Simulation summary

Formula, Symmetry, Method, D_calc [g cm⁻³], Nearest-neighbor distance averaged over all atoms [Å], a-axis length [Å], c [Å], Ag-site bond length averaged over the 6 nearest neighbours [Å]
YAgO3, R-3c, r2SCAN, 6.479, 2.124, 5.776, 13.03, 2.102